DFT results

Calculations on Ir2O8TaV [Immm, #71] (-0.5% (001) biaxial strain) with DFT-HSE06 yield a DOS near EF (about ±0.4 eV) of 0.117 states/eV per atom, a largest on-site spin moment of 1.055 μB, a strain-induced change in total energy of 1.238 meV atom⁻¹ and an average in-plane normal stress (+ tensile, − compressive) of -3.761 GPa. With DFT-r2SCAN, we obtain for NiRe2Sn3 [Cmmm, #65] a DOS near EF (about ±0.4 eV) of 0.478 states/eV per atom and a maximum zone-centre vibrational frequency of the computational cell of 221.4 1/cm.